Calculated properties

the reaction Ru(C6H6)(chd)* + O* → Ru(cyclo[CCHCHCHCHCH])(chd)* + OH* on Ru(0001) precovered with 7.5 O per nm², 1.59 nm² cell, chd: 1,3-cyclohexadiene / rev-vdW-DF2 (remark: this method missed its lab check on clean surfaces' barriers; a lower path, on which other bonds change too, may exist) / activation barrier from the separately adsorbed reactants: 1.57 eV
the reaction Ni(CH2CHCH2)(Cp)* + H* → Ni(CH2CHCH2)* + CpH* on Si-terminated NiSi2(111) precovered with 5.2 H per nm², 1.15 nm² cell / rev-vdW-DF2 (remark: this method missed its lab check on clean surfaces' barriers; the barrier may be too high, as the path starts above the reactants' lowest state; the barrier may be too low, as DFT didn't follow the whole path; a lower path may have been missed; DFT didn't follow the whole path) / activation barrier from the separately adsorbed reactants: 1.15 eV
the reaction Rh(cod)* + O* → Rh(cyclo[CH2CH2CHCHCH2CHCHCH])* + OH* on Rh(100), cod: 1,5-cyclooctadiene / r2SCAN+rVV10//rev-vdW-DF2 (remark: the same calculation in rev-vdW-DF2 missed its lab check) / activation barrier from the separately adsorbed reactants: 1.18 eV
reaction MoCp2Cl2* + H* → MoCpCl2* + CpH* on Mo(110) precovered with 11.4 H per nm², periodic surface cell of 1.75 square nanometres / rev-vdW-DF2 (remark: this method missed its lab check on clean surfaces' barriers; an adsorbed state may be short-lived; only an estimate, as no saddle converged) / activation barrier from the separately adsorbed reactants: 0.96 eV
TiI4* + SiI3* → TiI3* + SiI4* on the Si-terminated TiSi(210) surface, Miller indices referred to axes b < c < a / rev-vdW-DF2 (remark: this method missed its lab check; an adsorbate has partly split; further bonds break past the saddle) / activation barrier from the separately adsorbed reactants: 0.43 eV
H$_{2}$* + Br* → HBr* + H* step on the mixed Mo/Si-terminated tetragonal MoSi$_{2}$ (110) surface / optB88-vdW//rev-vdW-DF2 (remark: the same calculation in rev-vdW-DF2 missed its lab check; the top lies below the separated reactants or products) / activation barrier from the separately adsorbed reactants: 1.39 eV
the reaction HI* + O* → OH* + I* on Sc/Si-terminated ScSi(010) (axes c < a < b) / rev-vdW-DF2 (remark: this method missed its lab check; the top lies below the separated reactants or products) / activation barrier from the separately adsorbed reactants: -0.02 eV
elementary step Ir(CH$_{2}$CHCH$_{2}$)$_{3}$* + H* → Ir(CH$_{2}$CHCH$_{2}$)$_{2}$* + CH$_{3}$CHCH$_{2}$* on Ir(100) / r2SCAN+rVV10//rev-vdW-DF2 (remark: the same calculation in rev-vdW-DF2 missed its lab check; only an estimate, as no saddle converged) / activation barrier from the separately adsorbed reactants: 0.45 eV
surface step Hf(CH$_{3}$)$_{2}$* + H* → Hf(CH$_{3}$)* + CH$_{4}$* on the Hf/N-terminated (100) face of HfN / optB88-vdW//rev-vdW-DF2 (remark: the same calculation in rev-vdW-DF2 missed its lab check; only an estimate, as no saddle converged) / activation barrier from the separately adsorbed reactants: 1.32 eV
adsorbate reaction SiCH3* + H* ⟶ CH4* + Si* on the (111) surface of platinum / r2SCAN+rVV10//rev-vdW-DF2 (remark: the same calculation in rev-vdW-DF2 missed its lab check) / activation barrier from the separately adsorbed reactants: 2.32 eV
surface reaction MoF$_{5}$* + H* → MoF$_{4}$* + HF* on the Si-terminated Mo$_{5}$Si$_{3}$(110) surface / rev-vdW-DF2 (remark: this method missed its lab check; a much lower path may exist) / activation barrier from the separately adsorbed reactants: 2.31 eV
reaction Mo(N(CH3)2)4(NH)* + H* → Mo(N(CH3)2)3(NH)* + HN(CH3)2* on Mo/N-terminated β-Mo2N(001) / RPBE//rev-vdW-DF2 / activation barrier from the separately adsorbed reactants: 1.13 eV
AlI$_{2}$* + CuCl* → AlClI$_{2}$* + Cu* on Al/Cu-terminated θ-CuAl$_{2}$(101) / rev-vdW-DF2 (remark: this method missed its lab check; the saddle is only one stage's, and another may be higher; DFT didn't follow the whole path) / activation barrier from the separately adsorbed reactants: 0.03 eV
reaction of Ni(CH$_{2}$CHCH$_{2}$)* with O* forming Ni* and CH$_{2}$CHCH$_{2}$O* on Ni(111) / rev-vdW-DF2 (remark: this method missed its lab check; only an estimate, as no saddle converged) / activation barrier from the separately adsorbed reactants: 1.52 eV
ZrF$_{4}$* + AlH$_{3}$* → AlH$_{3}$F* + ZrF$_{3}$* on the Al-terminated D023 ZrAl$_{3}$(110) surface / RPBE//rev-vdW-DF2 / activation barrier from the separately adsorbed reactants: 1.25 eV
AlF* + H* -> Al* + HF* on RuAl(110) (Al/Ru termination) / rev-vdW-DF2 (remark: this method missed its lab check; the top lies below the separated reactants or products) / activation barrier from the separately adsorbed reactants: 2.26 eV